Calculated properties

| Formula | Symmetry | Functional | Result |
|---|---|---|---|
| HfZr<sub>3</sub>Co<sub>4</sub> | #47 | DFT (r2SCAN) | magnetization 0.35 T; degree of spin polarisation at the Fermi energy 58 % |
| Sc<sub>4</sub>Co<sub>3</sub>Pt | #166 | DFT (r2SCAN) | magnetization 0.12 T; degree of spin polarisation at the Fermi energy 47 % |
| FeNi5 | Cmmm | DFT (r2SCAN) | magnetization 1.20 T; degree of spin polarisation at the Fermi energy -55 % |
| Pa3SiN6 | Cmc21 | DFT (r2SCAN) | magnetization 0.086 T |
| ScZr<sub>2</sub>Fe<sub>9</sub> | #166 | DFT (r2SCAN) | magnetization 1.23 T; degree of spin polarisation at the Fermi energy -32 % |
| Ti<sub>2</sub>VAl | #225 | DFT (r2SCAN) | magnetization 0.32 T; degree of spin polarisation at the Fermi energy -30 % |
| PbAcCu<sub>2</sub>F<sub>8</sub> | #82 | r2SCAN+U | magnetization 0.062 T; degree of spin polarisation at the Fermi energy -100 % |
| Ra<sub>2</sub>CeIrO<sub>6</sub> | #225 | DFT (r2SCAN) | magnetization 0.076 T; degree of spin polarisation at the Fermi energy -100 % |
| CoIrS<sub>4</sub> | #14 | DFT (r2SCAN) | magnetization 0.25 T; degree of spin polarisation at the Fermi energy 49 % |
| Rb<sub>4</sub>Y<sub>3</sub>PaS<sub>8</sub> | #166 | r2SCAN+rVV10 | magnetization 0.044 T; degree of spin polarisation at the Fermi energy 69 % |
| CaNpZrO6 | P-31c | r2SCAN+U | magnetization 0.089 T |
| Rh2Pt8Ag | C2/m | DFT (r2SCAN) | magnetization 0.29 T; degree of spin polarisation at the Fermi energy 0.0 % |
| Zr3Al2N | P4132 | DFT (r2SCAN) | magnetization 0.063 T; degree of spin polarisation at the Fermi energy -30 % |
| K<sub>3</sub>(O<sub>2</sub>)<sub>2</sub>Cl | #71 | DFT (r2SCAN) | magnetization 0.14 T |
| Ca<sub>4</sub>RuSn | #15 | DFT (r2SCAN) | magnetization 0.040 T; degree of spin polarisation at the Fermi energy 48 % |
| LaYAuZn | #99 | DFT (r2SCAN) | magnetization 0.023 T; degree of spin polarisation at the Fermi energy -7 % |
| WCrFeAl | #216 | DFT (r2SCAN) | magnetization 0.25 T; degree of spin polarisation at the Fermi energy -50 % |
| Nb3Mn2Fe | P4/mmm | DFT (r2SCAN) | magnetization 0.15 T; degree of spin polarisation at the Fermi energy 52 % |
| BaLaNi<sub>10</sub> | #47 | DFT (r2SCAN) | magnetization 0.28 T; degree of spin polarisation at the Fermi energy -64 % |
| FePd<sub>6</sub>Au<sub>2</sub> | #12 | DFT (r2SCAN) | magnetization 0.43 T; degree of spin polarisation at the Fermi energy -51 % |
| K3CaF6 | P21/c | DFT (r2SCAN) | magnetization 0.063 T; degree of spin polarisation at the Fermi energy -100 % |
| PuRuAsH<sub>2</sub> | #63 | DFT (r2SCAN) | magnetization 0.98 T; degree of spin polarisation at the Fermi energy 67 % |
| Cs<sub>2</sub>NaTi<sub>3</sub>F<sub>12</sub> | #166 | r2SCAN+U | magnetization 0.11 T |
| Fe<sub>4</sub>ZnN | #15 | DFT (r2SCAN) | magnetization 1.78 T; degree of spin polarisation at the Fermi energy -39 % |